With HISS, we obtain for tellurium on the oxygen site (Te<sub>O</sub>) in wurtzite zinc oxide (spin magnetic moments of 0 and 1 μB in charge states +4 and +3, respectively, metastable in charge state +3) (remark: the same atoms are lower as another defect; a lower electronic state was found; one charge is never the lowest (negative U); an unsure charge correction; such values missed their lab check) a vertical transition energy for radiative electron capture, initial charge state +4 of 1.08 eV and a vertical photoionisation energy for hole release from charge state +4 of 2.38 eV.

With r²SCAN on HSE06 geometries, we obtain for carbon on the oxygen site complexed with sulfur on the oxygen site (C<sub>O</sub>–S<sub>O</sub>) in monoclinic hafnia (space group P2<sub>1</sub>/c) (charge -1, spin 1/2, on the O site with 4 Hf at a mean 2.20 Å and the O site with 3 Hf at a mean 2.08 Å, about C1 symmetry, nucleus: O with 4 Hf at 2.12 to 2.31 Å, 2.76 Å from the atom with the most spin) (remark: this charge is never the stable one; in a test radical the isotropic part was over 25% off the all-electron value) a ¹⁷O A<sub>iso</sub> of -5.37 MHz and a ¹⁷O dipolar hyperfine coupling T (A∥ = a<sub>iso</sub> + 2T) of -2.10 MHz.

Calculations on a stepped Ir(100) surface with a single Sn adatom at a close-packed step with transition-state theory on r²SCAN+rVV10 (remark: this method missed its lab check on barriers) yield a per-path rate constant for hopping along the foot of the step at 25 °C of 690 s⁻¹, a per-path rate constant for hopping along the foot of the step at 100 °C of 61000 s⁻¹, a per-path rate constant for hopping along the foot of the step at 250 °C of 9.9e+06 s⁻¹ and a per-path rate constant for hopping along the foot of the step at 400 °C of 1.7e+08 s⁻¹.

With TASK on r²SCAN+rVV10 geometries, we obtain for a wurtzite Al<sub>0.67</sub>Sc<sub>0.33</sub>N(0001) capacitor with short-circuited Mo(110) electrodes (8 cation planes thick, ordered alloy with zigzag chains of the rarer cation, bcc Mo strained to fit the film, abrupt single-domain model, with Sc in place of all the outermost cations at its top interface, at the bottom electrode) (remark: the same calculation in r2SCAN+rVV10 missed its lab check; carriers spilled into the film in r2SCAN+rVV10, so barriers and fields reflect a pinned band edge, not the interface; includes any change in the interface's bonding) a switching-induced shift of the electron injection barrier (P away from minus toward the electrode) of -0.61 eV.

Calculations on the reaction AlHCl* → AlH* + Cl* on Al/Cu-terminated θ-CuAl2(101) with r²SCAN+rVV10//rev-vdW-DF2 (remark: the same calculation in rev-vdW-DF2 missed its lab check) yield a reaction barrier measured from the adsorbed reactant of 0.32 eV.

Calculations on the band of the Si-O stretch of OH bonded to Si (mixed with the bend of OH bonded to Si; motion of the slab's own bonds; 5 modes per cell) at the reacting site before the step O-H* + HfCp(NMe2)3 → O-Hf(NMe2)3* + CpH on hydroxylated α-cristobalite SiO<sub>2</sub>(101) (single silanols, 4.9 OH/nm²) (lateral cell size 1.6 nm²) with PBEsol (remark: not checked against measurements) yield an infrared band strength per cell for out-of-plane polarisation of 300 km/mol.

Calculations on the reaction Se-Se + HF → Se-F + H-Se of one molecule with one Se-Se bond in amorphous-phase As<sub>2</sub>Se<sub>3</sub> (at one 2.35 Å bond picked for a low transition state, with the attacked Se bonded to 1 Se and 1 As, and the leaving Se to 1 Se and 1 As at an angle of 92° to the bond, at the transition state) with r²SCAN+rVV10 (remark: a learned potential made the glass; other bonds change too; the highest of 2 saddles; the attacked bond doesn't fully break; a higher saddle may lie on the way) yield a net Bader charge of the selenium atom under attack of 0.00 e, a Bader effective charge of the departing Se atom of 0.09 e, a Bader charge on the F atom of the molecule of -0.73 e and a Bader charge of the transferred hydrogen of -0.01 e.

Calculations on fluorine on the oxygen site complexed with hafnium on the aluminum site (F<sub>O</sub>–Hf<sub>Al</sub>) in θ-aluminum oxide (space group C2/m) (charge -1, spin 1/2, on the O site with 3 Al at a mean 1.83 Å and the Al site with 6 O at a mean 1.93 Å, about C1 symmetry, nucleus: O with 3 Al at 1.74 to 1.87 Å, 3.46 Å from the atom with the most spin) with PBEsol on HSE06 geometries yield a ¹⁷O A<sub>iso</sub> of -23.3 MHz, a ¹⁷O dipolar hyperfine coupling T (A∥ = a<sub>iso</sub> + 2T) of -2.33 MHz, a C<sub>Q</sub>(¹⁷O) of 3.84 MHz and an integrated spin magnetization in the atom's Voronoi volume of 0.020 electrons.